Formula & Space group & System & Functional & Remark & Result \\
\hline
tetragonal HfCuSi$_{2}$ (100) surface & P4/nmm, #129 & 3.7 Å film & PBEsol & - & WF 4.05 eV \\
orthorhombic Sr$_{2}$AgZn (010) surface & Amm2, #38 & 9.1 Å film & r2SCAN & - & mean NN distance 2.974 angstrom; film thickness measured between the outermost atomic centers 6.928 angstrom; separation of the closest pair of atoms 2.645 angstrom \\
orthorhombic HfZr$_{3}$Mo$_{2}$Si$_{4}$ & Amm2, #38 & - & r2SCAN & - & formation energy -0.84 eV/atom \\
tetragonal Hf$_{5}$Te$_{4}$ & I4/m, #87 & Sn substitutional on Hf (13-fold site), 1 in 15 & r2SCAN & - & electronic density of states near the Fermi level (within about 0.4 eV) 0.507 states/eV per atom \\
monoclinic Ti$_{6}$C$_{5}$O (010) surface & C2/m, #12 & 13.6 Å film & r2SCAN & - & WF 3.92 eV \\
tetragonal TaNb$_{2}$Mo$_{5}$ & I4/mmm, #139 & Zr substitutional on Nb, 1 in 8 & HSE06 & - & substitutional energy 0.71 eV \\
TaSn2SSe5 & P3m1 & Pb substituting for Sn (next to 6 Se), 1 in 8 & r2SCAN+D3(BJ) & - & unit cell dimension a 3.701 angstrom; c 18.51 angstrom; average bond length at the dopant site (6 nearest neighbors) 2.760 angstrom; change in average atomic volume 0.573 % \\
tetragonal Ta$_{2}$Nb (100) surface & I4/mmm, #139 & 9.8 Å film & HSE06 & - & electronic density of states near the Fermi level (within about 0.2 eV) 0.652 states/eV per atom \\
orthorhombic Cd$_{2}$ZnSSe$_{2}$ & Cmc2$_{1}$, #36 & - & HSE06 & - & formation energy -0.81 eV/atom \\
monoclinic MgZn$_{4}$ & C2/m, #12 & neutral Mg monovacancy, 30-atom cell & r2SCAN & - & avg. 1NN radial relaxation around the defect (+ outward, − inward) -0.101 angstrom; maximum atomic displacement in the host lattice 0.115 angstrom \\
monoclinic Au$_{3}$InGaSb & P2$_{1}$/m, #11 & - & PBEsol & - & mean atomic volume 20.1 Å3/atom \\
rhombohedral La$_{4}$Ga$_{2}$Al & R$\bar{3}$m, #166 & - & r2SCAN+rVV10 & - & electronic density of states near the Fermi level (within about 0.4 eV) 0.868 states/eV per atom \\
tetragonal Ir$_{2}$CoZn (100) surface & I$\bar{4}$m2, #119 & 9.2 Å film & HSE12s & doubtful & WF 4.70 eV \\
Mn$_{2}$Zn$_{5}$ & - & (001)-oriented film, about 10 Å thick ({11-23} on the underlying hexagonal axes), with Ni for the outermost Mn & PBEsol & - & mean NN distance 2.480 angstrom; thickness d from the bottommost to the topmost atom 9.371 angstrom; shortest interatomic distance between a substituted site and the remainder of the film 2.351 angstrom \\
tetragonal Y$_{4}$P$_{3}$Se & I4/mmm, #139 & neutral P self-interstitial, 32-atom cell, from the pure elements & BLYP & doubtful: it includes the strain energy of another functional's geometry & defect formation enthalpy ΔH$_{f}$ 3.85 eV \\
orthorhombic ZrGeSSe$_{3}$ & Cmc2$_{1}$, #36 & Sc substitutional on Zr, 1 in 6 & rVV10 & - & calculated max. energy gap near E$_{F}$ 0.473 eV; calculated HOMO-LUMO gap 0.000 eV \\